Simulation summary

Calculations on Rb3AlO3 [C2/m] with DFT-r2SCAN yield a computed electronic band gap of 3.42 eV.
Calculations on the (3 3 1) PdAu7 surface [Fm-3m] with DFT-r2SCAN yield a surface formation energy of 1.14 J m⁻².
With HSE06, on the structure from r2SCAN+rVV10, we obtain for HgCdPCl [Pna2_1] an ε_∞ (HSE06) of 4.77.
Calculations on Y2Co2Zn [Immm] with DFT-r2SCAN yield a plasma frequency anisotropy ω_p,mid/ω_p,max along the principal axes of 0.84, an α_sol (flat surface) of 44 %, a visible light transmission (VLT) at 200 nm film thickness of 0.00 %, a plasmonic quality factor −ε_1/ε_2 at 555 nm of 0.00, a 555 nm reflectivity of 51 % and a polarization contrast in reflectance at 555 nm of 8 points.